Crystal	Case	Functional	Remark	Bulk-to-segregation-site energy difference for the solute, substitutional in bulk Al3Sc as reference (negative = exothermic segregation) [eV]
Sc-site Zn at the [001] symmetric tilt Σ5 (310) boundary in the L1₂ intermetallic Al3Sc	substituting for Sc 1.0 Å from the boundary plane, one solute atom per 1.06 nm²	r²SCAN	not checked against measurements	-1.03